| Compound | Space group | Method | Enthalpy of formation [eV per atom] |
|---|---|---|---|
| Zn3Li4 | I4/mmm | DFT (PBEsol) | -0.1 |
| NbV2Si | Ama2 | r2SCAN+D3(BJ) | -0.4 |